DFT results

| Compound | Space group | Method | Heat of formation [eV atom⁻¹] |
|---|---|---|---|
| Pt3Pd3Hf2 | Fmmm, #69 | PET-OMAD-S (machine-learned potential) | -1.02 |